DFT results

Crystal & System & Theory & Remark & Result \\
\hline
hydroxylated m-HfO$_2$(001) with 7.6 bridging OH per nm² & reaction O-H* + O-SiH(NMe2)2* → (O)2SiH(NMe2)* + HNMe2 (later ligand exchange; following O-H* + SiH(NMe2)3 → O-SiH(NMe2)2* + HNMe2; the grafted Si is bonded to one O of the surface), cell area 1.06 nm² & RPBE//r²SCAN+rVV10 & r2SCAN+rVV10 missed its lab check on barriers; a higher saddle may lie on the way; a lower path may exist & energy barrier 0.70 eV \\
non-crystalline SiO$_2$ with 4.1 F atoms per square nanometre & etch step (*O)SiF3 + F(g) → *O• + SiF4(g) (F• breaking the last Si-O back bond, from the Si side; once the site has reacted with 2 HF), 1.45 nm² cell, Si site starting with 1.56, 1.57 and 1.57 Å bonds to F and one 1.60 Å bond to O & r²SCAN+rVV10 & this method missed its lab check on barriers; no saddle was found; one patch of a glass that a learned potential made; one site of one small amorphous model; semilocal DFT tends to lower or remove radicals' barriers; the surface is metastable, as it has a lower form & transition-state energy relative to the initial state of the path 0.00 eV; highest overall barrier between any state and a later state, with the desorption step counted 0.51 eV \\